Computed values

Compound, Symmetry, Case, Functional, Remark, Result
amorphous InGaZnO4 of low density (5.24 g/cm³), -, "Zn atom (bonded to 3 O; to 4 O without the defect; 2.18 Å from the defect) at an O vacancy (charge 0; the missing O was bonded to 2 Ga and 1 Zn; nearest metals Ga at 1.4 Å, Ga at 1.6 Å, Zn at 2.2 Å, Ga at 3.3 Å and In at 3.3 Å)", r2SCAN, not checked against measurements; a learned potential made the glass; with the core hole its sign may differ, "initial-state ΔBE(Zn 1s) vs. the Zn mean in the defect-free film 0.73 eV; Zn 1s BE shift (initial state only, same atom, defective minus pristine) 0.96 eV"
tungsten silicide WSi₂, No. 139, B substituting for W in an off-center position, LAK + defect scattering theory, "not checked against measurements; only the initial slope, as a whole at.% may add far less", direction-averaged residual resistivity per atomic percent in the dilute limit 117 μΩ cm per at.%
Al(CH₃)₃Br + TiBr₃ → Al(CH₃)₂Br + Ti(CH₃)Br₃ reaction with all species adsorbed on Al-terminated Al₃Ti(110), -, -, RPBE//rev-vdW-DF2, "the program warned about an electronic state; close to its periodic image, so may depend on the cell's size; the saddle is only one stage's, and another may be higher; DFT didn't follow the whole path", activation energy relative to the separately adsorbed reactants 0.43 eV
single Mg atom on free-standing ML 1T-ZrS₂ with a top-bottom S vacancy pair at the shortest possible separation, -, -, rev-vdW-DF2 on r2SCAN+rVV10 geometries, not checked against measurements; the empty opening is metastable, activation energy for penetration of the sheet from the site where it lands 1.39 eV
H at an interstitial site in amorphous In-Ga-Zn oxide (In:Ga:Zn = 1:3:2 at. ratio), -, "N = 168 atoms, sample 2", HISS, a learned potential made the glass; not checked against measurements, "energy below the CB edge at which the formation energies of the most stable +1 site and the most stable -1 site cross (hydride only for charge -1) -0.24 eV; thermodynamic (+1/-1) level measured downwards from the conduction band minimum, with the site optimized separately for each charge state -0.13 eV"
gaseous TaCl2(OH), -, name: dichloro(hydroxo)tantalum, B2GP-PLYP-D3(BJ)//ωB97X-D3(BJ), not checked against measurements; a ground state's spin is unsure, vertical ionization energy 7.18 eV; adiabatic ionization potential 7.09 eV; vertical electron affinity 0.65 eV; adiabatic electron affinity EA_ad 0.97 eV
Ni-terminated δ-Ni₂Si(100) with Ta substituted for one Si atom 0.6 Å below the surface, -, "crystal axes b, a, c in order of increasing length", rev-vdW-DF2, this method missed its lab check on pure metals; the clean slab may be magnetic, Ta_Si defect formation energy with chemical potentials from solid Ta and solid Si 1.64 eV
the reaction CC(O)O* → CO2* + C* on Mo(110), -, -, harmonic transition-state theory on r2SCAN+rVV10//rev-vdW-DF2, the same calculation in rev-vdW-DF2 missed its lab check on barriers, "log10 k_fwd (s⁻¹) at 200 °C 1.8; log10 k_fwd (s⁻¹) at 300 °C 4.0; log10 k_fwd (s⁻¹) at 400 °C 5.5; log₁₀(k_−1/s⁻¹), reverse step, per site with θ = 1 for each reacting adsorbate, T = 300 °C -1.2"
gaseous AlFCl2⁻, -, "doublet, anion of: dichlorofluoroaluminium", ωB97X-D3(BJ), -, internuclear separation R(Al–F) 1.698 angstrom; center–ligand internuclear distance R(Al–Cl) 2.201 angstrom; angle subtended at Al by two Cl atoms 107 °; θ_Cl-Al-F 108 °
Cl adatom on free-standing monolayer GaSe, -, -, r2SCAN+rVV10 with spin–orbit coupling, such values missed their lab check, (0/+1) charge transition level above the VBM 1.08 eV; (0/+1) charge transition level below the CBM 1.49 eV; absolute (+1/0) transition level (vacuum level = 0) -4.97 eV; (-1/0) charge transition level above the VBM 1.37 eV; (-1/0) charge transition level below the CBM 1.20 eV; absolute (0/-1) transition level (vacuum level = 0) -4.69 eV
tetragonal (P42/nmc) Hf0.5Zr0.5O2 with Ga on 6.25% of the cation sites and compensating vacancies on 1.56% of the O sites, -, "clamped to the polar phase's (111) plane at +1% biaxial strain, in its own lowest orientation, one quasi-random Hf15Zr15Ga2O63 cell", r2SCAN, "the same calculation in r2SCAN+rVV10 missed its lab check; the tetragonal cell is distorted, and is tetragonal only on average", "mean static relative permittivity at constant strain 36.8; static permittivity normal to the film at fixed strain, with its fourfold axis at about 55° to the film's normal 33.4; smallest principal static relative permittivity, strain-clamped 19.4; intermediate principal low-frequency dielectric constant at constant strain, ionic plus electronic 42.1; highest principal static k value at fixed strain 49.0"
SiH₄* + F* → SiH₃* + HF* on the Si-terminated IrSi(011) surface (b < a < c), -, -, harmonic transition-state theory on rev-vdW-DF2, this method missed its lab check on barriers, "log10 of the forward rate constant in s⁻¹ at 200 °C, per site at unit coverages -5.6; log10 of the forward rate constant in s⁻¹ at 300 °C, per site at unit coverages -2.6; log10 of the forward rate constant in s⁻¹ at 400 °C, per site at unit coverages -0.5; log₁₀(k_−1/s⁻¹), reverse step, per site with θ = 1 for each reacting adsorbate, T = 300 °C -0.6"
"dissociative electron ionisation of isolated SiH₃(OAc) (products: SiH₃, rearranged OAc⁺, 2 e⁻)", -, -, PBE0-D3(BJ)//ωB97X-D3(BJ), not checked against measurements, thermodynamic energy threshold E_thr at 0 K 12.44 eV
Si dangling bond (backed by two Si and one O) with B in place of the Si near the interface of HfO2 on Si(001), -, "top interface HfO₂/Si(001), no. 1, 0.5 Å on the Si side", r2SCAN, one site in one model; not checked against measurements, passivation reaction energy (negative if exothermic) exchanging atoms with α-rhombohedral B and Si (Fermi level at mid-gap of Si) 0.03 eV
zinc-blende InAs, F-43m, interstitial Mo, r2SCAN+rVV10 with HSE06 band edges, a lower state may be missing; a further charge may be stable; this method missed its lab check, lowest stable net charge 0.00 e
unpassivated Rh(111) surface, -, "reaction RuCp2 → Ru(C5H5)* + C5H5* (dissociative adsorption), 0.99 nm² slab cell", r2SCAN+rVV10, crowded by its periodic images; r2SCAN+rVV10's magnetism here may be an artefact; the saddle covers only a later part of the step; the saddle may be that of another motion, Bader charge of the reacting Rh atom at the transition state -0.13 e; Bader charge of the reacting Ru atom at the transition state 0.51 e
"α-cristobalite SiO₂(101), θ(F) = 4.9 nm⁻²", -, "ligand transfer F* + SiCl2(CH3)2 → Cl* + SiFCl(CH3)2, which hands Cl to a top Si atom (originally bonded to 3 O and 1 F), lateral cell area of 1.63 nm²", transition-state theory on HSE06-D3(BJ)//r2SCAN+rVV10, r2SCAN+rVV10 missed its lab check on barriers, "common logarithm of the reaction frequency per free site in s⁻¹ at 150 °C, gas supplied at 1 Torr -18.0; common logarithm of the reaction frequency per free site in s⁻¹ at 250 °C, gas supplied at 1 Torr -14.5; common logarithm of the reaction frequency per free site in s⁻¹ at 350 °C, gas supplied at 1 Torr -12.0; log10 of the unimolecular rate constant in s⁻¹ at 150 °C, adsorbed state to transition state -11.3; log10 of the unimolecular rate constant in s⁻¹ at 250 °C, adsorbed state to transition state -6.9; log10 of the unimolecular rate constant in s⁻¹ at 350 °C, adsorbed state to transition state -3.9"
diamond (C), -, "substitutional silver, lowest-energy configuration for each charge state", HSE06, the spin is unsure, "defect level E(0/-1) − E_v, hydrostatic strain with ΔV/V₀ = -1.5% 3.392 eV; defect level E(0/-1) − E_v, hydrostatic strain with ΔV/V₀ = +1.5% 3.348 eV; defect level (0/-1) above E_v with -2% biaxial strain in the (001) plane, in the energetically preferred orientation 3.082 eV; defect level (0/-1) above E_v with +2% biaxial strain in the (001) plane, in the energetically preferred orientation 2.943 eV; thermodynamic transition level (0/-1) relative to the valence band maximum, uniaxial stress along [110] giving -1% strain, energetically preferred orientation 3.283 eV"
gaseous RhCp(PH3), -, name: (cyclopentadienyl)(phosphine)rhodium, ωB97M-V//ωB97X-D3(BJ), -, rhodium 4d content of the orbital containing the added electron in the relaxed negative ion 65 %; carbon 2p content of the orbital containing the added electron in the relaxed negative ion 22 %; hydrogen 1s content of the orbital containing the added electron in the relaxed negative ion 5 %; excess-electron orbital RMS radius (optimised anion) 1.8 angstrom
Pt(111) without adsorbates, -, "one impact of a neutral 14.3 eV Xe atom, 45° off normal, 0 K slab, initial line of flight 0.70 and 1.57 Å from two Pt atoms of the top layer, depth z positive into the slab from the outermost host atom", r2SCAN molecular dynamics, "one trajectory, not a mean", potential energy gain after 296.1 fs 4.50 eV
BaIrIn4, Pmma, "r2SCAN structure, axes b < c < a", r2SCAN + Boltzmann transport with a constant mean free path, not checked against measurements, "orbital magnetoresistance with the field perpendicular to the current (three-axis average, field × mean free path = 100 T nm) 2.0 %; orbital magnetoresistance with the field perpendicular to the current (three-axis average, field × mean free path = 1000 T nm) 63 %; orbital LMR at B × MFP = 100 T nm (mean of three axes) 0.51 %; orbital LMR at B × MFP = 1000 T nm (mean of three axes) 10 %"
AlHCl₂(ads) → AlCl₂(ads) + H(ads) on NiAl(110) with mixed Al/Ni termination, -, -, optB88-vdW//rev-vdW-DF2, this method puts whole depositions too far uphill, "reaction energy relative to isolated adsorbed species, without coadsorbate interactions -0.09 eV"
neutral C atom interacting with a neutral Ni atom in vacuum, -, "lowest potential curve found, separated-atom asymptote set to zero", scalar-relativistic ωB97M-V, not checked against measurements, interaction energy ΔE_int at 0.8 Å 50.93 eV; interaction energy ΔE_int at 0.9 Å 27.82 eV; interaction energy ΔE_int at 1 Å 14.72 eV; interaction energy ΔE_int at 1.1 Å 6.874 eV; interaction energy ΔE_int at 1.2 Å 2.120 eV; interaction energy ΔE_int at 1.3 Å -0.673 eV
reaction TiCpCl* → TiCl* + (Cp)* on Si-terminated TiSi(210) (axes b < c < a), -, -, rev-vdW-DF2, this method missed its lab check; DFT didn't follow the whole path, reaction barrier measured from the adsorbed reactant 1.73 eV